Computed values

compound; space group; system; method; remark; result
hydroxylated anatase TiO2(001), with 4.7 terminal OH per nm²; -; "surface O atom (bonded to H and Ti, and to Al of the adsorbate; donating an H bond to O; level with the adsorbate-free surface's top heavy atom) beside intact adsorbed AlMe2Cl, coverage 0.78 per nm²"; HSE06 ΔSCF on r2SCAN+rVV10 geometries; "its lab check passed, but had no case like this; the real surface's full reconstruction is left out; at best metastable, as a reacted form is lower"; "binding energy E_b of the oxygen 1s level with respect to the vacuum level of the surface without adsorbates (calibrated to one measured line) 537.05 eV; O 1s binding energy shift relative to the substrate peak 1.30 eV"
hafnon (HfSiO₄); -; complex of a phosphorus-for-silicon substitution and a fluorine-for-oxygen substitution, charge -1, spin 1/2, about C1 symmetry, nucleus: Hf with 8 O at 2.04 to 2.29 Å, 3.46 Å from the atom with the most spin; r2SCAN on HSE06 geometries; "this charge is never the stable one; the isotropic part lacks core polarization"; "¹⁷⁷Hf Fermi contact hyperfine interaction -5.67 MHz; axial part (A∥ − A_iso)/2 of the ¹⁷⁷Hf hyperfine tensor -0.19 MHz"
ordered Hf₀.₅Zr₀.₅O₂; No. 7; silicon-for-hafnium substitution, total magnetic moment 1 μB for q = +1 and 0 μB for q = 0; DD-r2SCAN; it has rearranged away from the named sites; "(1+/0) CTL above the VBM 1.44 eV; (1+/0) CTL below the CBM 4.89 eV"
Si3N4; -; recoiling N atom, β-Si3N4 structure, on a threefold axis, bonded to 3 Si, 182-atom cell at 0 K, kicked along [-0.96 1 -0.04 0.97], 15° from pointing at a bonded neighbour, on a line that passes 0.5 Å from the Si atom 1.7 Å ahead; r2SCAN molecular dynamics; "not checked against measurements; from the kinematics of one head-on collision with a free atom"; "minimum incident Xe ion energy to transfer the threshold displacement energy (any surviving defect) 118 eV; E_min of electrons to transfer E_d (any surviving defect) 216 keV"
amorphous In-Ga-Zn-O (In:Ga:Zn = 2:3:1); -; "O atom (bonded to 1 In, 1 Ga and 1 Zn; 2.83 Å from the defect) at an O vacancy holding one H (charge +1; as H on metal; the missing O was bonded to 2 In and 1 Ga; nearest metals Ga at 1.9 Å, In at 1.9 Å, In at 2.5 Å, Ga at 2.9 Å and Zn at 3.0 Å)"; r2SCAN; "such values missed their lab check; a learned potential made the glass"; "oxygen-17 quadrupolar coupling C_Q 5.88 MHz; EFG asymmetry parameter η 0.54"
La-W co-doped m-ZrO₂ (P21/c), 12.5 cat% La and 6.25 cat% W; -; σ = 0, single SQS configuration, Zr₂₆La₄W₂O₆₄; PBEsol; "not checked against measurements; the monoclinic phase is strongly distorted"; "smallest pseudocubic lattice constant 5.179 Å; intermediate pseudocubic lattice parameter 5.215 Å; largest of the three pseudocubic cell lengths 5.444 Å"
ordered AlSb₀.₅As₀.₅; No. 115; tantalum-for-aluminum substitution, atomically ordered alloy; HSE06; -; "r_min(Ta–As), charge state q = +2 2.49 Å; Δr(Ta) from the lattice site, q = +2 0.11 Å; r_min(Ta–As), charge state q = +1 2.52 Å; Δr(Ta) from the lattice site, q = +1 0.18 Å; r_min(Ta–As), charge state q = 0 2.55 Å; Δr(Ta) from the lattice site, q = 0 0.13 Å"
hydroxylated monoclinic HfO2(-111), with 2.3 terminal OH, 2.3 bridging OH and 2.3 H2O per nm²; -; one impact of a neutral 50 eV Ar atom, θ = 0° from the surface normal, impact parameter b = 1.16 Å (H, height 0.2 Å) and 1.18 Å (O, depth 0.3 Å), T_slab = 0 K, depth = 0 at the topmost host atom, negative above; r2SCAN molecular dynamics; one trajectory, not a mean; depth of the projectile at t = 176.5 fs -4.27 Å
TaC(100)-supported Pd_5 cluster (bare support); -; lowest-energy geometry found, no chemical reaction with the support; r2SCAN+rVV10; "this method missed its lab check; this method wrongly makes the bulk metal magnetic"; energy per metal atom referenced to the bulk phase of the metal 0.30 eV
diamond cubic Si; Fd-3m; Te on Si's site, charge +1, 1 unpaired electron; PBEsol (partly with r2SCAN force constants) + T-matrix; "not checked against measurements; leaves out scattering by the defect's spin or reorientation; from a small supercell, whose images affect the defect strongly; sensitive to a small gap between the defect's levels"; lowest resonance frequency in phonon scattering from the phase shifts, including broad resonances 2.2 THz
zinc blende AlN with Mg on 25% of the cation sites and Ge on 25% of the cation sites; -; stress-free, one quasi-random Al24Mg12Ge12N48 cell; r2SCAN; not checked against measurements; ΔE relative to wurtzite 41.6 meV per formula unit
reaction H2* + Cl* → HCl* + H* on Si-terminated NiSi2(111) precovered with 9.5 Cl per nm²; -; cell cross-section 1.15 nm^2; RPBE//rev-vdW-DF2; "not checked against measurements; the surface itself rearranges"; ΔE of reaction with adsorbates at infinite separation -0.53 eV
amorphous In-Zn-O with In:Zn = 1:5; -; "O atom (bonded to 1 In and 3 Zn; 3.84 Å from the defect) at interstitial H (charge -1; as a hydroxyl; nearest metals Zn at 2.4 Å, Zn at 2.5 Å, Zn at 2.7 Å, Zn at 2.8 Å and Zn at 2.8 Å)"; HSE06 on r2SCAN geometries; "such values missed their lab check; a learned potential made the glass; it may ionize in a larger cell; metals trap two of the electrons, and in HSE06 such forms are almost never as stable as charge +1"; oxygen-17 quadrupolar coupling C_Q 3.34 MHz
amorphous In-Ga oxide (In:Ga = 1:1); -; Ga atom (bonded to 4 O at 1.84 to 1.94 Å), defect-free, quenched sample 7; r2SCAN with semicore states; "such values missed their lab check; a learned potential made the glass; the sign means little, as η is near 1"; C_Q (e²qQ/h) of ⁷¹Ga 24.2 MHz
clean (0001) surface of ruthenium; -; band of the symmetric C-H stretch of CH2 bonded to C and three Ru (one mode per cell) at the reacting site after the step ZnEt* → Zn* + Et* (earlier: ZnEt2 dissociates at its bond to Et), supercell cross-section 1.0 nm²; rev-vdW-DF2; the product may have lower forms; avg. bond length (stretching bonds) 1.163 Å
WSi₂; No. 139; freestanding 4.09-nm-thick (110)-oriented thin film, conduction along [1-10] at 300 K, 18 atomic planes thick; r2SCAN; not checked against measurements; "ballistic conductance per unit width 10.9 G₀/nm; area-specific ballistic conductance G_bal/A 0.207 ×10¹⁵ S/m²; ballistic conductance per unit area relative to bulk 1.58; σ/σ_bulk in the constant relaxation time approximation with τ = τ_bulk 0.854"
cubic Y₂O₃; No. 206; copper-for-yttrium substitution, 6-coordinate Y site, mean Y–O bond length 2.28 Å, spin-only moments 2 μB (charge 0) and 1 μB (charge -1), charge -1 in a higher-lying local minimum; HISS; "the host also self-traps holes; such values missed their lab check"; "vertical optical emission energy, defect to valence band, charge -1 before capture 0.59 eV; vertical excitation energy from the VBM to the defect level, initial charge state 0 3.10 eV"
Mo; No. 229; Os solute; RPBE on r2SCAN geometries; the same calculation in r2SCAN missed its lab check on differences between solutes; equilibrium vacancy-mechanism diffusion activation energy Q, measured from its lowest-energy site 3.61 eV
3-atom W cluster on H-covered Ge(100)-(2×1), each dimer atom bearing one H; -; best structure found, including reacted configurations; PBEsol; "the same calculation in r2SCAN+rVV10 missed its lab check; an atom lies within the surface; may include a change of the surface itself; it reacts with the surface, and a lower structure may well be missing"; average adatom–adatom binding energy per atom of the cluster, isolated-adatom reference (positive = attractive) 0.62 eV
amorphous In-Ga oxide (In:Ga = 1:5); -; "O atom (bonded to 1 In and 2 Ga; 2.31 Å from the defect) at an O vacancy holding two H (charge 0; as two H on metals; the missing O was bonded to 1 In and 2 Ga; nearest metals Ga at 2.0 Å, In at 2.0 Å, Ga at 2.4 Å, Ga at 3.0 Å and Ga at 3.2 Å)"; r2SCAN; "not checked against measurements; a learned potential made the glass; with the core hole its sign may differ"; "O 1s binding energy shift without final-state effects, relative to the O average in the defect-free film 0.46 eV; O 1s BE shift (initial state only, same atom, defective minus pristine) 0.47 eV"
WC; No. 187; one Cl atom captured by the W monovacancy, Cl adjacent to 5 W and 5 C, with off-site displacement of host C; RPBE on rescaled r2SCAN geometries; "not checked against measurements; the small cell strains the interstitial, raising its energy"; "interstitial Cl–vacancy binding energy without zero-point correction (positive = attractive) 6.23 eV; Cl–vacancy binding energy (relative to interstitial Cl, positive for attraction, with r2SCAN ZPE correction) 6.23 eV"
diffusion of the pair of substitutional Ti and a vacancy on Ni sites along the Σ7 (321)[-111] symmetric tilt grain boundary in CsCl-type NiAl; -; -; RPBE; not checked against measurements; "migration barrier E_m, [-111] direction 2.30 eV; migration barrier E_m, [1-45] direction 2.59 eV; excess migration barrier over bulk for the easiest direction -0.17 eV; migration barrier in the easiest direction minus the bulk's, plus the segregation energy -1.17 eV"
hydrogen diffusion from below toward the Pd(111) surface; -; adsorbed H at 15.1 nm⁻² (9/cell), least-bound atom only, rest left on the surface, outward from its best site 2.15–4.3 Å into the slab to its best site in the top 2.15 Å, tunnelling omitted; BEEF-vdW + harmonic transition-state theory on rescaled rev-vdW-DF2 geometries and vibrations; not checked against measurements; "decadic logarithm of the 200 °C rate coefficient in s⁻¹ 10.0; decadic logarithm of the 300 °C rate coefficient in s⁻¹ 10.3; decadic logarithm of the 400 °C rate coefficient in s⁻¹ 10.6"
clean (0001) surface of cobalt; -; "band of the bend of CH bonded to two C and two Co (mixed with the bend of NH bonded to C and two Co; bend of CH bonded to two C; the higher in wavenumber of 2 such; one mode per cell) at the reacting site after the step aniline → NHPh* + H* (aniline dissociates at a bond to H), supercell cross-section 0.8 nm²"; r2SCAN+rVV10; the product may have lower forms; share of the assigned vibration in the band 37 %